{"formula": "tetragonal ordered Cs0.5Rb0.5InTe2", "sg": "P4/nbm, #125", "xc": "r²SCAN+rVV10", "net spin moment [μ_B/atom]": 0.00}
{"formula": "cubic BaPdGe (100) surface", "sg": "P213, #198", "xc": "r²SCAN", "workfunction [eV]": 2.98}